| compound | space group | functional | result |
|---|---|---|---|
| PoGa$_{2}$Te$_{4}$ | I4/m | DFT (LDA) | elastic stiffness c33 69.10 GPa; elastic stiffness c44 18.40 GPa; VRH Poisson's ratio 0.184; aggregate compressional wave velocity V$_{P}$ 2.802 km/s; polycrystalline transverse sound velocity 1.744 km/s; Debye temperature from elastic wave velocities 183.0 K |
| CaInSiH | P3m1 | DFT-PBEsol | elastic stiffness c33 56.48 GPa; elastic stiffness c44 31.16 GPa; VRH Poisson's ratio 0.225; aggregate compressional wave velocity V$_{P}$ 4.849 km/s; polycrystalline transverse sound velocity 2.887 km/s; Debye temperature from elastic wave velocities 355.9 K |
| ZrTiSe2Te2 | P3m1 | rVV10 | elastic stiffness c33 44.13 GPa; elastic stiffness c44 12.32 GPa; VRH Poisson's ratio 0.249 |
| GeSbS$_{3}$ | R3m | r2SCAN+rVV10 | elastic stiffness c33 41.48 GPa; elastic stiffness c44 11.33 GPa; VRH Poisson's ratio 0.351 |
| HfSnSe$_{2}$Te$_{2}$ | P-3m1 | rVV10 | elastic stiffness c33 36.95 GPa; elastic stiffness c44 9.54 GPa; VRH Poisson's ratio 0.279 |
| In$_{3}$N$_{2}$ | R-3m | HSE06+D3(BJ) | elastic stiffness c33 263.9 GPa; elastic stiffness c44 51.43 GPa; VRH Poisson's ratio 0.276 |
| Ta$_{2}$WNb$_{2}$C$_{5}$ | P3m1 | DFT-PBEsol | elastic stiffness c33 795.0 GPa; elastic stiffness c44 96.89 GPa; VRH Poisson's ratio 0.293; aggregate compressional wave velocity V$_{P}$ 6.624 km/s; polycrystalline transverse sound velocity 3.581 km/s; Debye temperature from elastic wave velocities 533.6 K |
| LaTiPt$_{2}$Ge$_{2}$ | P-3m1 | hybrid DFT (HSE06) | elastic stiffness c33 172.1 GPa; elastic stiffness c44 44.35 GPa; VRH Poisson's ratio 0.329; aggregate compressional wave velocity V$_{P}$ 4.388 km/s; polycrystalline transverse sound velocity 2.215 km/s; Debye temperature from elastic wave velocities 276.9 K |
| Al$_{2}$LaZn$_{3}$ | P6/mmm | DFT-PBEsol | elastic stiffness c33 164.1 GPa; elastic stiffness c44 52.27 GPa; direction-averaged Drude plasma frequency 5.176 eV; in-plane Drude plasma frequency 5.171 eV; Drude plasma frequency for light polarized along c 5.185 eV; product of resistivity and electron mean free path, averaged over directions 12.54 10⁻¹⁶ Ω m² |
| Rb$_{2}$MgSiSe$_{4}$ | I-42m | DFT-PBEsol | elastic stiffness c33 73.33 GPa; elastic stiffness c44 9.56 GPa; VRH Poisson's ratio 0.277; aggregate compressional wave velocity V$_{P}$ 3.134 km/s; polycrystalline transverse sound velocity 1.741 km/s; Debye temperature from elastic wave velocities 190.6 K |
| K$_{2}$PbSnSb$_{2}$ | P3m1 | DFT-PBEsol | elastic stiffness c33 28.16 GPa; elastic stiffness c44 13.04 GPa; VRH Poisson's ratio 0.260; aggregate compressional wave velocity V$_{P}$ 2.797 km/s; polycrystalline transverse sound velocity 1.593 km/s; Debye temperature from elastic wave velocities 158.9 K |
| SrAg$_{3}$Ga | I4mm | DFT (r2SCAN) | elastic stiffness c33 73.50 GPa; elastic stiffness c44 13.53 GPa; VRH Poisson's ratio 0.427; aggregate compressional wave velocity V$_{P}$ 3.249 km/s; polycrystalline transverse sound velocity 1.163 km/s; Debye temperature from elastic wave velocities 138.9 K |
| SrRuGa | P4/nmm | DFT-PBEsol | elastic stiffness c33 42.02 GPa; elastic stiffness c44 13.97 GPa; direction-averaged Drude plasma frequency 3.159 eV; in-plane Drude plasma frequency 3.438 eV; Drude plasma frequency for light polarized along c 2.511 eV; product of resistivity and electron mean free path, averaged over directions 19.56 10⁻¹⁶ Ω m² |
| Mo2NiAl3 | R-3m | DFT-PBEsol | elastic stiffness c33 421.4 GPa; elastic stiffness c44 124.3 GPa; VRH Poisson's ratio 0.222; aggregate compressional wave velocity V$_{P}$ 7.324 km/s; polycrystalline transverse sound velocity 4.377 km/s; Debye temperature from elastic wave velocities 604.0 K |
| TiHf$_{2}$Ga | P4/mmm | DFT-PBEsol | elastic stiffness c33 179.7 GPa; elastic stiffness c44 91.88 GPa; direction-averaged Drude plasma frequency 3.786 eV; in-plane Drude plasma frequency 3.825 eV; Drude plasma frequency for light polarized along c 3.707 eV; product of resistivity and electron mean free path, averaged over directions 12.73 10⁻¹⁶ Ω m² |
| Lu$_{4}$Ti$_{2}$MgZnN$_{2}$ | I4/mmm | DFT-PBEsol | elastic stiffness c33 211.4 GPa; elastic stiffness c44 77.45 GPa; VRH Poisson's ratio 0.226; aggregate compressional wave velocity V$_{P}$ 4.892 km/s; polycrystalline transverse sound velocity 2.910 km/s; Debye temperature from elastic wave velocities 368.4 K |
| titanium orthosilicate | I-4m2 | DFT-PBEsol | elastic stiffness c33 309.9 GPa; elastic stiffness c44 87.40 GPa; VRH Poisson's ratio 0.311; aggregate compressional wave velocity V$_{P}$ 9.446 km/s; polycrystalline transverse sound velocity 4.948 km/s; Debye temperature from elastic wave velocities 764.0 K |
| ZrTi$_{2}$NbN$_{4}$ | R3m | DFT-PBEsol | elastic stiffness c33 480.9 GPa; elastic stiffness c44 218.1 GPa; VRH Poisson's ratio 0.255; aggregate compressional wave velocity V$_{P}$ 8.800 km/s; polycrystalline transverse sound velocity 5.050 km/s; Debye temperature from elastic wave velocities 769.6 K |
| Li2CuAsS4 | I-42m | DFT (LDA) | elastic stiffness c33 64.48 GPa; elastic stiffness c44 12.13 GPa; VRH Poisson's ratio 0.351; aggregate compressional wave velocity V$_{P}$ 4.869 km/s; polycrystalline transverse sound velocity 2.332 km/s; Debye temperature from elastic wave velocities 295.2 K |
| Sc$_{3}$RhNi$_{2}$ | P4/mmm | vdW-DF2 | elastic stiffness c33 158.3 GPa; elastic stiffness c44 41.25 GPa; VRH Poisson's ratio 0.329; aggregate compressional wave velocity V$_{P}$ 5.281 km/s; polycrystalline transverse sound velocity 2.668 km/s; Debye temperature from elastic wave velocities 345.5 K |
| ZrTiSe$_{3}$Te | P3m1 | rVV10 | elastic stiffness c33 44.18 GPa; elastic stiffness c44 11.65 GPa; VRH Poisson's ratio 0.245 |
| ZrNbGe$_{2}$Sb$_{2}$ | P4mm | DFT-PBEsol | elastic stiffness c33 247.1 GPa; elastic stiffness c44 91.83 GPa; direction-averaged Drude plasma frequency 3.043 eV; in-plane Drude plasma frequency 3.535 eV; Drude plasma frequency for light polarized along c 1.670 eV; product of resistivity and electron mean free path, averaged over directions 27.52 10⁻¹⁶ Ω m² |
| TiWC | P31m | DFT-PBEsol | elastic stiffness c33 460.0 GPa; elastic stiffness c44 143.9 GPa; VRH Poisson's ratio 0.282; aggregate compressional wave velocity V$_{P}$ 6.481 km/s; polycrystalline transverse sound velocity 3.569 km/s; Debye temperature from elastic wave velocities 513.1 K |
| LaScAs | P4/nmm | DFT-PBEsol | elastic stiffness c33 123.3 GPa; elastic stiffness c44 20.62 GPa; direction-averaged Drude plasma frequency 3.038 eV; in-plane Drude plasma frequency 3.339 eV; Drude plasma frequency for light polarized along c 2.323 eV; product of resistivity and electron mean free path, averaged over directions 15.73 10⁻¹⁶ Ω m² |